First-principles data

## pristine monoclinic HfO$_{2}$($\bar{1}$11), Hf atom (bonded to 4 N, and to 2 O of the surface) of intact adsorbed Hf(NMe2)4, coverage 0.76 per nm²
PBEsol ΔSCF on r²SCAN+rVV10 geometries results
remark: its lab check passed, but had no case like this; less sure for a transition metal in a compound
Hf 4f7/2 binding energy shift relative to the substrate peak: -0.95 eV